{"compound": "pristine TiN(100)", "system": "MoCl5 adsorbed on a full inhibitor layer of benzenethiol (bound by PhSH → C6H5S* + ½ H2; 2.8 per nm²), supercell area of 1.78 nm²", "method": "r2SCAN+rVV10", "d(Cl_ads–Ti_surf), shortest [Å]": 2.42}
{"compound": "bare C54-TiSi2(001)", "system": "MoO2Cl2 adsorbed on a full inhibitor layer of acetic acid (bound by AcOH → C2H3O2* + H*; 3.2 per nm²), less one molecule per cell,, 1.57 nm² cell", "method": "r2SCAN+rVV10", "remark": "the slab has a lower form", "d(Cl_ads–Ti_surf), shortest [Å]": 2.39, "d(Mo_ads–Si_surf), shortest [Å]": 2.58, "d(O_ads–Ti_surf), shortest [Å]": 1.81, "z-position of the precursor Mo relative to the top heavy atom of the undisturbed layer [Å]": -1.9, "net molecular charge in the adsorbed state (Bader partitioning) [e]": -1.29}
{"compound": "a-TiO2 slab with 4.1 surface OH per nm²", "system": "HfCl4 adsorbed on a full inhibitor layer of 3-hexyne (bound by hexyne + H* → C6H11*; 2.7 per nm²), less one molecule per cell,, supercell area of 1.46 nm²", "method": "r2SCAN+rVV10", "remark": "one patch of a glass that a learned potential made", "d(Cl_ads–Ti_surf), shortest [Å]": 2.66, "d(Hf_ads–O_surf), shortest [Å]": 2.13, "z-position of the precursor Hf relative to the top heavy atom of the undisturbed layer [Å]": -2.6, "net molecular charge in the adsorbed state (Bader partitioning) [e]": -0.09}